Calculated properties

At the DFT-r2SCAN level, Zr2NbC2 (C2/m) shows a ρ_calc of 6.69 g/cc, an energy relative to competing phases of 81 meV per atom, a cohesive energy per atom of 7.35 eV per atom and a Fermi-level density of states of 0.47 per eV per atom.
At the DFT-r2SCAN level, Ca2Hf7O16 (R-3) shows a ρ_calc of 8.67 g/cc, an energy relative to competing phases of 4 meV per atom and a cohesive energy per atom of 7.53 eV per atom. As measured, it has a density of 8.346 g/cm³ (powder).
According to r2SCAN+U, Cu20TaO12(AsO4)7 (P1) has a ρ_calc of 5.48 g/cc and an energy relative to competing phases of 25 meV per atom.
According to DFT-r2SCAN, La2Ni4GaSi3 (P4mm) (ISPIN = 1) has a ρ_calc of 6.68 g/cc, a cohesive energy per atom of 5.04 eV per atom and a Fermi-level density of states of 0.763 per eV per atom.
At the DFT-r2SCAN level, ordered In0.5Al0.5N (Pna2_1) shows a ρ_calc of 5.54 g/cc, an energy relative to competing phases of 14 meV per atom and a cohesive energy per atom of 4.74 eV per atom.
At the DFT-r2SCAN level, BaSiF6 (F-43m) shows a ρ_calc of 3.67 g/cc, an energy relative to competing phases of 48 meV per atom and a cohesive energy per atom of 5.29 eV per atom. As measured, BaSiF6 (R-3m) has a density of 4.29 g/cm³ (294 K).
According to DFT-r2SCAN, GaTaF6 (Fm-3m) has a ρ_calc of 3.26 g/cc, an energy relative to competing phases of 50 meV per atom and a cohesive energy per atom of 5.04 eV per atom.
At the DFT-r2SCAN level, Zr3NbO (Pm-3m) shows a ρ_calc of 7.03 g/cc, an energy relative to competing phases of 96 meV per atom, a cohesive energy per atom of 6.39 eV per atom and a Fermi-level density of states of 0.54 per eV per atom.